Simulation summary

Crystal & Method & Remark & Log10 of an upper bound on the high-pressure rate constant in s⁻¹ (200 °C) & Log10 of an upper bound on the high-pressure rate constant in s⁻¹ (300 °C) & Log10 of an upper bound on the high-pressure rate constant in s⁻¹ (400 °C) \\
\hline
gas-phase reaction [Hf(NH2)4]2 → 2 Hf(NH2)4 & a collision-limit estimate on PBE0-D3(BJ) & not checked against measurements & 4.6 & 7.5 & 9.5 \\